{"compound": "D0c Pt3Al", "method": "WC+SOC", "electronic density of states near the Fermi level (within about 0.4 eV) [states/eV per atom]": 0.527}
{"compound": "monoclinic TiMo3S7Se", "space_group": "Pm", "system": "point defect As_{S} (site 6 of 7), substitution level 1/28", "method": "r²SCAN+D3(BJ)", "electronic density of states near the Fermi level (within about 0.4 eV) [states/eV per atom]": 0.289}
{"compound": "tetragonal La2CuMn3Ge4", "space_group": "P-4m2", "system": "neutral point defect La_{Mn} (site 1 of 3), 30-site supercell", "method": "r2SCAN", "electronic density of states near the Fermi level (within about 0.4 eV) [states/eV per atom]": 0.396, "DOS spin polarization near EF [%]": -22.92, "net spin magnetisation per cell [μ_B]": 30.02, "highest spin magnetic moment among all atomic sites [μ_B]": 3.909}
{"compound": "Pt8Sb", "space_group": "C2/m", "method": "PBEsol", "electronic density of states near the Fermi level (within about 0.4 eV) [states/eV per atom]": 0.954}
{"compound": "NiAl2", "space_group": "I4/mmm", "method": "LDA", "electronic density of states near the Fermi level (within about 0.4 eV) [states/eV per atom]": 0.387}
{"compound": "hexagonal titanium diboride", "system": "point defect Pb_{Ti}, dopant: Pb, 25%", "method": "WC", "electronic density of states near the Fermi level (within about 0.4 eV) [states/eV per atom]": 0.295}
{"compound": "B6C", "space_group": "R-3m", "system": "Zn substituting for B (next to 1 C), 1 in 48", "method": "LDA", "electronic density of states near the Fermi level (within about 0.4 eV) [states/eV per atom]": 0.134}
{"compound": "tetragonal NbMoNi2Al4", "space_group": "P-4m2", "system": "neutral point defect V_{Al} (next to 4 Al, 4 Nb and 4 Ni), 32-site supercell", "method": "PBEsol", "electronic density of states near the Fermi level (within about 0.4 eV) [states/eV per atom]": 0.845}
{"compound": "cubic U3As4", "space_group": "I-43d", "system": "point defect Pb_{As}, substitution level 1/16", "method": "PBEsol", "electronic density of states near the Fermi level (within about 0.4 eV) [states/eV per atom]": 2.146, "DOS spin polarization near EF [%]": 71.63, "net spin magnetisation per cell [μ_B]": 23.06, "highest spin magnetic moment among all atomic sites [μ_B]": 1.731}
{"compound": "cubic NbRhNi4", "space_group": "F-43m", "system": "point defect Fe_{Rh}, substitution level 1/4", "method": "BEEF-vdW", "electronic density of states near the Fermi level (within about 0.4 eV) [states/eV per atom]": 1.186, "DOS spin polarization near EF [%]": -25.80, "net spin magnetisation per cell [μ_B]": 6.827, "highest spin magnetic moment among all atomic sites [μ_B]": 2.922}
{"compound": "monoclinic Ti5CuSb2", "space_group": "C2/c", "system": "neutral point defect Sb_{Cu}, 32-site supercell", "method": "r2SCAN", "electronic density of states near the Fermi level (within about 0.4 eV) [states/eV per atom]": 0.934}
{"compound": "tetragonal CaZn11", "space_group": "I4_1/amd", "system": "neutral point defect V_{Zn} (site 3 of 3), 24-site supercell", "method": "HSEsol", "electronic density of states near the Fermi level (within about 0.4 eV) [states/eV per atom]": 0.204}
{"compound": "tetragonal La8As5P", "space_group": "I-4", "method": "HSE06", "electronic density of states near the Fermi level (within about 0.4 eV) [states/eV per atom]": 0.752}
{"compound": "trigonal Mn6CN2", "space_group": "P-31m", "system": "neutral point defect N_{i}, 27-site supercell", "method": "PBEsol", "electronic density of states near the Fermi level (within about 0.4 eV) [states/eV per atom]": 0.898, "DOS spin polarization near EF [%]": 4.70, "net spin magnetisation per cell [μ_B]": 29.81, "highest spin magnetic moment among all atomic sites [μ_B]": 1.713}
{"compound": "ikunolite (Bi4S3)", "space_group": "R-3m", "method": "vdW-DF2", "electronic density of states near the Fermi level (within about 0.4 eV) [states/eV per atom]": 0.197}
{"compound": "UMoB4", "space_group": "Cmmm", "method": "PBEsol", "electronic density of states near the Fermi level (within about 0.4 eV) [states/eV per atom]": 0.816, "highest spin magnetic moment among all atomic sites [μ_B]": 0.001, "DOS spin polarization near EF [%]": 2.38}
{"compound": "cubic Ba2UCoO6", "space_group": "Fm-3m", "system": "point defect S_{O}, substitution level 1/24", "method": "PBEsol", "remark": "doubtful", "electronic density of states near the Fermi level (within about 0.4 eV) [states/eV per atom]": 0.572, "DOS spin polarization near EF [%]": -43.01}
{"compound": "tetragonal LiMg3W2Pd18", "space_group": "I4mm", "method": "r2SCAN", "electronic density of states near the Fermi level (within about 0.4 eV) [states/eV per atom]": 0.681, "alloy formation enthalpy from the P4/mmm parent compounds Mg2WPd9 and Li2WPd9 [meV atom⁻¹]": 2.454}
{"compound": "A15 Ta3Sn", "system": "point defect Mg_{Ta}, substitution level 1/24", "method": "SCAN+rVV10", "electronic density of states near the Fermi level (within about 0.4 eV) [states/eV per atom]": 0.807}
{"compound": "Fe6Co3Pt4Ni3", "space_group": "Cmmm", "system": "Ir substituting for Co (next to 8 Fe and 4 Pt), 1 in 6", "method": "LDA", "electronic density of states near the Fermi level (within about 0.4 eV) [states/eV per atom]": 0.969, "DOS spin polarization near EF [%]": -39.55, "net spin magnetisation per cell [μ_B]": 49.23, "highest spin magnetic moment among all atomic sites [μ_B]": 2.781}
{"compound": "BaMg7Al5", "space_group": "Cm", "system": "neutral Al interstitial, 26-atom cell", "method": "MS0", "electronic density of states near the Fermi level (within about 0.4 eV) [states/eV per atom]": 0.378}
{"compound": "tetragonal Ca2Au4AgGa3", "space_group": "P-4m2", "method": "HSE06", "electronic density of states near the Fermi level (within about 0.4 eV) [states/eV per atom]": 0.336}
{"compound": "orthorhombic Mn5B3", "space_group": "Fmmm", "method": "PBEsol", "electronic density of states near the Fermi level (within about 0.4 eV) [states/eV per atom]": 0.857, "DOS spin polarization near EF [%]": 31.58, "highest spin magnetic moment among all atomic sites [μ_B]": 1.344}
{"compound": "tetragonal BaAg2Zn2", "space_group": "I4/mmm", "method": "SCAN+rVV10", "electronic density of states near the Fermi level (within about 0.4 eV) [states/eV per atom]": 0.456}